Compound, Theory, E − E_initial [eV]
"Si: the Si(001) surface with 1 Al, 2 O and 1 H added, structure ee5fcd", PBEsol, -1.15